Computed values

1. CaZnGaSiP (P3m1, no. 156): r2SCAN magnetic moment per atom 0.0 Bohr magnetons per atom
2. KCuZnHfSe4 (Ama2): r²SCAN+rVV10, averaged at 300 K ⟨m_h*⟩ 0.94 m₀
3. Cd2P2Se6 (R-3): r²SCAN+rVV10 with independent particles and HSE06's gap, at long wavelengths long-wavelength birefringence in the independent-particle approximation 0.319, static refractive index in the independent-particle approximation 2.70
4. CoH2 (Fm-3m): r2SCAN mass per unit volume 6.06 g/cm3, decomposition energy ΔE_d (compound minus competing phases) 148 meV per atom, cohesive energy E_c 2.98 eV/atom, D(E_F) 0.35 per eV per atom
5. CsCu2S2 (Pnnm, no. 58): r²SCAN+rVV10 mass per unit volume 4.85 g/cm3, cohesive energy E_c 3.73 eV/atom, D(E_F) 0.423 per eV per atom
6. LiNbO3-type ZnSnO3 (R3c): a calculation of effective masses (r²SCAN on HSE06's structure, without spin-orbit coupling) hole effective mass in the lightest direction 2.76 m₀, hole effective mass in the heaviest direction 6.20 m₀, separation ΔE between the top valence band and the next lower band at the hole band edge 0.00 eV, closest approach in energy of the next band to the lowest conduction band in the vicinity of the CBM 4.44 eV, minimum splitting between the top two valence bands near the VBM 0.00 eV, magnitude of the exchange splitting of the conduction band edge 0.00 eV
7. cadmium monochloride (CdCl) (Cmc21, no. 36): r²SCAN+rVV10 calculated band gap 2.4 eV
8. Li5Hg3 (P4/mmm, no. 123): r2SCAN solar absorption efficiency of a flat surface 14 %, −ε′/ε″ (633 nm) 2.79, spectral reflectance at 633 nm 87 %, visible light transmission (VLT) at 10 nm film thickness 39 %, difference in %R between polarizations (λ = 633 nm) 0 points, ratio of the second-largest to the largest principal plasma energy 1
9. NaSbSe2 (Fd-3m): r2SCAN (remark: without LO-TO splitting) highest-frequency Γ mode without LO–TO splitting 186 cm^-1
10. WC-type zirconium monotelluride: r²SCAN+D4 spectral reflectance at 633 nm 44 %, solar absorption efficiency of a flat surface 53 %
11. Mg3In (P63/mmc): r2SCAN E_f -0.1 eV/atom
12. thorium oxide telluride (ThOTe) (P4/nmm, no. 129), temperature: 600: a constant relaxation time in PBEsol with spin-orbit coupling Seebeck coefficient α (no doping, 600 K) -15 μV/K
13. FeRhIr4 (Cmmm, no. 65): r²SCAN, from the Fermi surface directionally averaged Drude plasma energy 4.36 eV
14. Sr2CaC3S (P21, no. 4): BEEF-vdW mass per unit volume 3.33 g/cm3
15. Lu2AlSi2 (Immm, no. 71): r2SCAN magnetic moment per atom 0.0 Bohr magnetons per atom
16. Mn3B4 (Immm, no. 71): r2SCAN current spin polarization 37 %, smallest principal plasma frequency 3.08 eV, largest principal plasma frequency 4.33 eV, product of bulk resistivity and electron mean free path 14.7 10⁻¹⁶ Ω m², resistivity–mean free path product along the most favorable axis 12.0 10⁻¹⁶ Ω m², ρ × λ (worst-case axis) 22.9 10⁻¹⁶ Ω m²
17. CaBe2As2 (P-3m1, no. 164): HSE06+D3 high-frequency relative permittivity 8.95, lowest Γ-point optical vibrational wavenumber 92 cm^-1, ω_max(Γ) with LO–TO splitting 527 cm^-1
18. LaYS2 (R-3m): PBEsol lowest principal resistivity ρ_min at 300 K (phonon scattering only) 14.56 μΩ cm, resistivity anisotropy ρ_max/ρ_min 1.07, ρ(300 K) for 8 nm × 8 nm wire 28.6 μΩ cm
19. YGe2OBr3 (P-3m1, no. 164): r2SCAN average volume per atom 26 Å³/atom
20. Ag2GaBSe4 (I-4): G0W0 from r²SCAN lowest direct E_g^QP (G0W0 from r2SCAN) 2.06 eV, energy difference between the lowest direct and fundamental quasiparticle gaps (G₀W₀, r²SCAN starting point) 0.00 eV
21. BaPdC3 (P6/mmm, no. 191): PBEsol calculated band gap 0.0 eV
22. AlCl3 (C2/m): r2SCAN high-frequency relative permittivity 2.99
23. indium selenobromide (InSeBr) (C2/m, no. 12): r²SCAN+rVV10 average volume per atom 28 Å³/atom
24. KLiBe2F6 (I4), gap: HSE06, wavelength: 589, thickness: 500: r²SCAN+rVV10 with independent particles and HSE06's gap, where absorption reaches 1 per μm (remark: 0.37 eV above the gap) threshold energy hν for an absorption coefficient of 1 per micron 9.29 eV